We ran r2SCAN+D4 on HgV2O6 (space group C2/m) and found that its ΔHf is -2.07 eV per atom.
When Cs7Cu7O12(O2)2 (space group C2/m) (temperature: 300) is calculated with HSE06, the phonon thermal conductivity in the direction of highest conductivity at 300 K from HSE06 Boltzmann transport calculations is 0.70 W/mK, the average isotopically pure lattice thermal conductivity at 300 K (BTE, HSE06) is 0.59 W/mK, the HSE06-BTE ratio of four-phonon to total scattering for heat-conducting modes at T = 300 K is 24.2 %, the phonon mean free path at which the normalized cumulative κL reaches 0.5 (BTE with HSE06, T = 300 K) is 10.1 nm, the a-axis lattice thermal conductivity at 300 K (BTE, HSE06) is 0.63 W/mK and the lattice thermal conductivity along the b axis at 300 K from the Boltzmann transport equation with HSE06 is 0.56 W/mK.
We ran r2SCAN+rVV10 on monoclinic Ca2TiSn2O8 (space group C2/m, No. 12) and found that its ΔHf is -2.71 eV per atom.
We ran r2SCAN+rVV10 on orthorhombic BaCdGeS4 (space group Ama2, No. 40) and found that its shear modulus μ is 18 GPa and its elastic modulus is 47 GPa.
When tetragonal ThCoGe3 (space group I4mm, No. 107) is calculated with phonons alone in r2SCAN, at 300 K, the r2SCAN electron mean free path at 300 K is 9.0 nm.
When 2H-molybdenum ditelluride (gap: HSE06, wavelength: 1550, height: 310) is calculated with r2SCAN+D4 with the gap of HSE06, with independent particles, the largest principal refractive index at 1550 nm is 4.28.
We ran HSE06+D3 on Ru2OCl6 (space group C2/m) and found that its ΔHf is -0.69 eV per atom.
When tetragonal LiBe2BO4 (space group I-42m, No. 121) is calculated with r²SCAN, the ΔHf is -2.73 eV per atom.
We ran r2SCAN+U on FeSb(P2O7)2 (space group Pna21) and found that its magnetic moment is 0.00 Bohr magnetons per atom.
We ran r2SCAN+rVV10 on rhombohedral NaSnS2 (space group R-3m, No. 166) and found that its spin polarization of the current (negative for minority spin) is 0.00 %, its root-mean-square Fermi speed ⟨v_F²⟩^(1/2) is 3.77 10⁵ m/s, its ωp,min over all directions is 2.10 eV, its ρλ product is 20.7 10⁻¹⁶ Ω m², its best-axis ρλ product is 16.8 10⁻¹⁶ Ω m² and its ρλ along the worst axis is 38.3 10⁻¹⁶ Ω m².
When tetragonal In5SbTe4(0 0 1) (space group I4/mmm, No. 139) is calculated with r2SCAN+rVV10, the specific surface energy is 0.41 J/m².
We ran r2SCAN+rVV10 on monoclinic Na2Sn2S3 (space group Cm, No. 8) and found that its magnetic moment is 0.00 Bohr magnetons per atom.
We ran r2SCAN+rVV10 on rock-salt lead polonide and found that its shear modulus μ is 25 GPa and its elastic modulus is 63 GPa.
When orthorhombic KInSb3P (space group Pnma, No. 62) is calculated with HSE06, the calculated bandgap energy is 0.92 eV.
We ran DD-r2SCANH with spin-orbit coupling on monoclinic LaYO2(O2) (space group Cm, No. 8) and found that its Eg^dir − Eg (DD-r2SCANH) is 0.03 eV.
When trigonal MgBeBN (space group P-3m1, No. 164) is calculated with r²SCAN, the density is 2.89 g/cc, the ΔE vs. competing phases is 45 meV/atom, the E_coh per atom is 4.90 eV per atom and the DOS at the Fermi level is 0.09 per eV per atom.
When K3Mo2O7 (space group I4/mmm) is calculated with r2SCAN+rVV10, the incompressibility is 115 GPa.
When columbite-type magnesium niobate is calculated with r2SCAN, quasi-harmonic to first order, the mean linear thermal expansion coefficient at 300 K from r2SCAN is 6.3 10⁻⁶/K, the average linear thermal expansion coefficient from 300 to 1000 K calculated with r2SCAN is 7.7 10⁻⁶/K, the Grüneisen γ (300 K, r²SCAN) is 1.02, the (∂P/∂T)_V at 300 K (r2SCAN) is 2.75 MPa/K, the αa (300 K, r2SCAN) is 6.9 10⁻⁶/K and the αb (300 K, r2SCAN) is 6.2 10⁻⁶/K.
We ran r²SCAN on Lu2TiO5 (space group Cmcm) and found that its magnetic moment is 0.00 Bohr magnetons per atom.
When triclinic Ca2PbSiO4I2 (space group P-1, No. 2) is calculated with HSE06, the calculated bandgap energy is 4.68 eV.
When rhombohedral CsKSb(20-25) (space group R-3m, No. 166) is calculated with r2SCAN+rVV10, the specific surface energy is 0.31 J/m².
We ran PBEsol on orthorhombic KNa2PO4 (space group Pna21, No. 33) and found that its ΔHf is -2.24 eV per atom.
We ran r2SCAN+rVV10 on hexagonal KTaTe2 (space group P63/mmc, No. 194) and found that its density is 7.17 g/cc, its ΔE vs. competing phases is 89 meV/atom and its E_coh per atom is 4.23 eV per atom.
When CsPrMgCd2S5 (space group P3m1) is calculated with r²SCAN, the density is 4.12 g/cc and the ΔE vs. competing phases is 35 meV/atom.
We ran r²SCAN on tetragonal AgCu2TaSe4 (space group P-42m, No. 111) and found that its density is 6.09 g/cc, its ΔE vs. competing phases is -7 meV/atom and its E_coh per atom is 4.16 eV per atom.
When tetragonal NaCuIn2Te4 (space group I-4, No. 82) (temperature: 600, bands: hse06, carriers: holes, doping: 19) is calculated with phonons at Γ and the response to a field (r2SCAN), the static relative permittivity supplied to AMSET is 11.4 and the polar phonon effective energy ħω_eff is 19 meV.
When NiPdO3 (space group R3c) is calculated with r2SCAN+U, the ΔE vs. competing phases is 26 meV/atom.
We ran HSE06 on triclinic BeBCN3 (space group P1, No. 1) and found that its calculated Eg (direct) is 3.37 eV.
When tetragonal CaPt2O4 (space group P42/mmc, No. 131) is calculated with PBEsol, the density is 9.04 g/cc, the ΔE vs. competing phases is 84 meV/atom and the DOS at the Fermi level is 0.78 per eV per atom.
We ran PBEsol on tetragonal Tc5Si3(1 1 1) (space group I4/mcm, No. 140) and found that its specific surface energy is 2.56 J/m².
We ran r²SCAN on monoclinic WMn3B4 (space group Pm, No. 6) and found that its maximum on-site magnetic moment is 2.54 μB, its magnetization is 1.15 T, its absolute spin polarisation at the Fermi level is 9 % and its energy gain of the FM state over the most stable alternative spin configuration is 75 meV per magnetic atom.
When monoclinic MgWO4 (magnesium tungstate) (space group C2, No. 5) is calculated with r2SCANh, the magnetic moment is 0.00 Bohr magnetons per atom.